[r2SCAN+rVV10] Cr(CO)₆ on mono-Cl-terminated Si(100)-(2×1), both dimer atoms carrying one Cl each, coverage 0.85 per nm², intact: deformation energy of the surface = 0.00 eV, deformation energy of the adsorbate = 0.00 eV, interaction energy of the deformed adsorbate and surface = -0.32 eV, nonlocal dispersion term of the adsorption energy = -0.25 eV